Crystal & Space group & System & Method & Remark & A_iso(⁶⁹Ga) [MHz] & Dipolar hyperfine coupling T(⁶⁹Ga) (A∥ = A_iso + 2T) [MHz] \\
\hline
wurtzite GaN & P63mc & Sc on Ga's site next to a vacancy of Ga, charge -1, spin 1, about Cs symmetry, nucleus: Ga with 4 N at 1.92 to 1.95 Å, 1.92 Å from the atom with the most spin, mean of 2 alike & PBEsol on HSE06 geometries & the isotropic part lacks core polarization & -41.8 & 0.69 \\